DFT results

Crystal; Space group; Case; Theory; Remark; Result
YNiSi; P-6m2, #187; -; DFT (r2SCAN); doubtful: it relaxed to a cell whose proportions differ from the given one's by over 8%; B0 112 GPa
Hf3PbO8; Immm; -1% biaxial strain in the (001) plane; DFT-PBEsol; without LO-TO splitting; highest optical phonon frequency at Γ 774 cm⁻¹
Cs4AuIBrCl; P2/m, #10; -; DFT-PBEsol; -; "mean electronic dielectric constant ε∞ 2.966; mean long-wavelength refractive index 1.722"
Ta8AlGaGe2; P422, #89; under biaxial strain of +1.2% in the (001) plane; DFT-PBEsol; -; "electronic density of states near the Fermi level (within about 0.4 eV) 0.611 states/eV per atom; mean in-plane stress (negative in compression) 4.512 GPa"